Calculated properties

Q: What does PBEsol give for the band of the Si-H stretch of SiH bonded to three Si (one mode per cell) at the reacting site before the step Cl* + H* → HCl(g) (at the two atoms of one dimer (Si-Cl and Si-H)) on slab of Si(001) with an otherwise unterminated 2×1 surface (cell area 2.4 nm²)?
A: The harmonic wavenumber is 2107 cm^-1.

Q: What does r²SCAN+rVV10 give for a gain peak (mostly the O-H stretch of hydrogen-bonded OH bonded to Si; the lower in wavenumber of 2 such) in the infrared difference spectrum (after less before, reacting groups only, field normal to the surface, 20 cm-1 line width) of the step O-H* + Hf(OMe)4 → O-Hf(OMe)3* + MeOH on SiO2(101) (α-cristobalite, 4.9 single silanols/nm²) (cell area 1.6 nm²) (remark: such values missed their lab check in r2SCAN+rVV10; the product may have lower forms)?
A: The harmonic wavenumber is 3293 cm^-1.